DFT results

1. Cs₂S (Pnma, No. 62), neutral Krᵢ defect, 48-atom supercell: HSE06 calculated largest energy gap near the Fermi level 3.145 eV, calculated HOMO-LUMO gap 3.145 eV